Calculated properties

Crystal	Space group	Functional	Electron effective mass m* [m_e]
Na$_2$C$_2$	I4$_1$/acd	DFT (r2SCAN)	0.76
SrS$_2$O$_6$	R3	r²SCAN+rVV10	0.90
In$_6$IBr$_5$	C2/m	r²SCAN+rVV10	0.26
Ba4PuCl10	I4/m	r²SCAN+rVV10	0.97
C$_{18}$H$_{24}$N$_2$O$_{10}$S$_2$	P-1	r²SCAN+rVV10	4.50
GaH2Cl3	Cmcm	r²SCAN+rVV10	0.96
Cs2MnW3O12	R-3m	r²SCAN+U	0.58
Cs3Ge2BO7	C2/c	DFT (r2SCAN)	0.44
TlTaSi$_3$O$_9$	P-6c2	DFT (r2SCAN)	2.90
Li2Hg2TeO6	C2/m	DFT (r2SCAN)	0.66
Rb2KVS4	Pmmn	r²SCAN+rVV10	1.80
GeSe	Pmmn	DFT (r2SCAN)	0.19